Calculated properties

r2SCAN gives BaIrGa (P4/nmm) a net spin moment of 0.00 μB/atom.
r2SCAN predicts that orthorhombic La₂CoPd (Amm2, #38) has an E_f of -0.35 eV atom⁻¹.
PBE gives a (110)-oriented surface of Heusler ScPd₂Ga a surface energy γ of 1.15 J m⁻².
LDA gives hexagonal Ti₃Nb₂Ge₃ (P6₃/mcm, #193) an E_f of -0.65 eV atom⁻¹.